Nb4Mn6ZnAl (space group P-3m1, No. 164) / DFT-r2SCAN / modulus of elasticity in shear 92 GPa / elastic modulus 216 GPa
MoMn3AlAs4 (space group Pm, No. 6) / r2SCAN+rVV10 / ρ 5.92 g/cm3 / energy above the convex hull of competing phases 168 meV atom⁻¹ / cohesion energy 3.88 eV per atom / N(EF) 0.25 per eV per atom
FeInO2F2 (space group I4_1md, No. 109) / DFT-r2SCAN / modulus of elasticity in shear 52 GPa / elastic modulus 139 GPa
luzonite-type InGa3P4 / the RPA on formation and cohesion (on r2SCAN's orbitals) (remark: from fcc In) / RPA energy of formation ΔEf -0.45 eV per atom